DFT results

Compound, Method, Remark, "Relative energy of substitutional Mo, referenced to the most stable Mo state there [eV]", Energy difference between the substitutional Mo–vacancy pair on Ru sites and the most stable state of Mo there [eV], "Relative energy of the Mo interstitial or interstitialcy, referenced to the most stable Mo state there [eV]"
Mo diffusion along the Σ7 (21-30)[0001] symmetric tilt grain boundary in hcp Ru, r²SCAN, this method missed its lab check, 0.00, 1.23, 1.28